First-principles data

compound	space group	method	mean distance from the Hf site to its 4 nearest neighbours [Å]
monoclinic Zr4HfCrN6	C2/m	r2SCAN	2.135